## Q³ α-cristobalite SiO<sub>2</sub>(101) surface (4.9 SiOH nm⁻²), band of the bend of OH bonded to Hf and Si (mixed with the Si-O stretch of O bonded to Hf and Si; 2 modes per cell) at the reacting site after the step O-HfCl3* + MeNH2 → O-HfCl2(NHMe)* + HCl (earlier: HfCl4 binds at O-H and loses Cl as HCl), cell area 1.6 nm²
rev-vdW-DF2 results
remark: such values missed their lab check in r2SCAN+rVV10; the product may have lower forms
ω<sub>harm</sub> (intensity-weighted mean): 1004 cm-1